First-principles data

KBP2O7 [P-1, No. 2] | r2SCAN, of the electrons alone, at long wavelengths | double refraction 0.036 | refractive index (RI) 1.486
NaSi5BO12 [P21, No. 4] | r2SCAN, of the electrons alone, at long wavelengths | double refraction 0.017 | refractive index (RI) 1.441
Pb(SCN)2 [C2/c, No. 15] | r2SCAN, of the electrons alone, at long wavelengths | double refraction 0.589 | refractive index (RI) 2.267
Na2PtBr6 [P21/c, No. 14] | r2SCAN, of the electrons alone, at long wavelengths | double refraction 0.041 | refractive index (RI) 2.127
BiGa2Se4 [P4/nnc, No. 126] | r2SCAN, of the electrons alone, at long wavelengths | double refraction 0.066 | refractive index (RI) 2.829
RhSi3As3 [Cm, No. 8] | r2SCAN, of the electrons alone | double refraction 0.299 | refractive index (RI) 4.120
PdGeS3 [C2/m, No. 12] | r2SCAN, of the electrons alone, at long wavelengths | double refraction 0.710 | refractive index (RI) 2.678
LiAlO2 [P4/nmm, No. 129] | r2SCAN, of the electrons alone | double refraction 0.019 | refractive index (RI) 1.627 [experiment: LiAlO2 (orthorhombic, Pna21): refractive index = 1.615 (at 589 nm, greatest principal value)]
Rb2HgTe2 [C2/m, No. 12] | r2SCAN, of the electrons alone, at long wavelengths | double refraction 0.557 | refractive index (RI) 2.044
Ba3WO5Cl2 [Imm2, No. 44] | r2SCAN, of the electrons alone, at long wavelengths | double refraction 0.004 | refractive index (RI) 1.875
MgF2 [I41/amd, No. 141] | r2SCAN, of the electrons alone, at long wavelengths | double refraction 0.009 | refractive index (RI) 1.366 [experiment: MgF2 (P42/mnm): size of the birefringence = 0.012 (single crystal, at 589.3 nm), refractive index = 1.35 (infrared)]
CsAuP [C2/m, No. 12] | r2SCAN, of the electrons alone, at long wavelengths | double refraction 0.873 | refractive index (RI) 2.779